{"formula": "trigonal CsSrBiBr6", "sg": "#149", "xc": "r2SCAN+D3(BJ)", "theoretical electronic band gap [eV]": 4.01}
{"formula": "hexagonal Mg5Zn", "sg": "#187", "xc": "LDA", "formation energy per atom [eV atom⁻¹]": 0.03}
{"formula": "tetragonal Al2Zr2Zn", "sg": "#139", "xc": "PET-MAD-S 1.6 (machine-learned potential)", "lowest optical-branch frequency at the BZ center (negative for an imaginary mode) [cm^-1]": 125.2}
{"formula": "tetragonal Sr4SbTe2Cl", "sg": "#139", "case": "-1.2% equibiaxial strain in (100)", "xc": "PBEsol", "lowest optical-branch frequency at the BZ center (negative for an imaginary mode) [cm^-1]": 35.64}